Computed values

crystal  case  method  remark  formation energy with the Fermi level at midgap [eV]  favored charge state for the Fermi level at the gap center [e]
tetragonal perovskite barium titanate  W_Ba, atoms exchanged with reservoirs of the pure elements  rev-vdW-DF2 with HSE06 band edges  the perfect host is probably unstable at 0 K; not checked against measurements  2.89  4